{"formula": "RuAl(110) on a Ca₂SnO₄(010) substrate", "xc": "r2SCAN+rVV10", "remark": "this method failed a lab check: work of separation", "interface separation energy [J/m^2]": 2.42}
{"formula": "tetragonal BaTiO₃(110) on a LaCrO₃(100) substrate", "xc": "r2SCAN+rVV10", "interface separation energy [J/m^2]": 3.31, "shortest film–substrate distance [Å]": 1.97, "dipole-induced potential shift at the interface [eV]": 0.00}
{"formula": "P6422 TaSi2(10-11) on Cmcm InPO4(011)", "xc": "r2SCAN+rVV10", "remark": "this method failed a lab check: work of separation", "interface separation energy [J/m^2]": 1.59}
{"formula": "Fm-3m YSb(100) on R-3m NiBr2(0001)", "xc": "r2SCAN+rVV10", "remark": "this method failed a lab check: work of separation", "interface separation energy [J/m^2]": 0.29}